Sb4Te2S in #166; PET-OMat-S+D3(BJ) (machine-learned potential) (remark: doubtful: it relaxed to a cell whose proportions differ from the given one's by over 8%); arithmetic mean of the Voigt and Reuss shear moduli 17.33 GPa; E_VRH 45.33 GPa; C11 71.09 GPa; C12 27.46 GPa; C13 32.59 GPa; C33 40.30 GPa
UAsSe in #129; MACE-MPA-0 (machine-learned potential); arithmetic mean of the Voigt and Reuss shear moduli 49.65 GPa; E_VRH 124.0 GPa; C11 150.0 GPa; C12 83.84 GPa; C13 45.74 GPa; C33 111.4 GPa